Calculated properties

DFT (r2SCAN) run on Mn6Ta7 in R-3m finished: largest magnetic moment from the spin density integrated over an atomic sphere = 2.55 μB, total energy of the lowest non-AM ordering minus that of the lowest AM ordering = -58 meV per magnetic atom
DFT (r2SCAN) run on CaIn in Pm-3m finished: Drude plasma energy ħΩ_p = 6.50 eV, root-mean-square Fermi velocity = 10.4 ×10⁵ m/s, bulk resistivity × electron mean free path = 12.3 ×10⁻¹⁶ Ω m²